Computed values

When the Al vacancy in rhombohedral perovskite LaAlO3 is calculated with DFT (r2SCAN), the metastable transition level above valence band (0/-1) is 0.36 eV, the metastable transition level above valence band (-1/-2) is 0.23 eV and the metastable transition level above valence band (-2/-3) is 0.35 eV.